Simulation summary

* Ta3In (Pm-3n, #223): r2SCAN+SOC density of states within about 0.4 eV of the Fermi energy 1.180 states/eV per atom
* Ti3GaO (Cmcm, #63), (1 1 0) face, 5.9 Å thick layer: r2SCAN meta-GGA specific surface energy 2.09 J/m^2
* Mn3AuN (Pm-3m, #221): r2SCAN+rVV10 (remark: not the ground state) density of states within about 0.4 eV of the Fermi energy 0.257 states/eV per atom, spin polarisation near the Fermi level -18.90 %, maximum site-projected spin moment 3.463 μ_B
* Ba2CN2BrI (Cm, #8), neutral iodine-site vacancy (V_I), supercell size: 28 atoms: BEEF-vdW net spin magnetization integrated over the cell 1 μ_B, maximum site-projected spin moment 0.022 μ_B